{"formula": "single Ag adatom at an A step (with a square microfacet) of Pt(111)", "xc": "r2SCAN+rVV10", "remark": "this method missed its lab check on metal adatoms; the slab's magnetism may be an artefact", "adsorption energy at the step's foot, from the free atom (negative if bound) [eV]": -3.649}
{"formula": "single Zr adatom at a close-packed step on vicinal Ir(100)", "xc": "GGA-PBEsol", "remark": "the same calculation in r2SCAN+rVV10 missed its lab check on metal adatoms", "adsorption energy at the step's foot, from the free atom (negative if bound) [eV]": -9.801}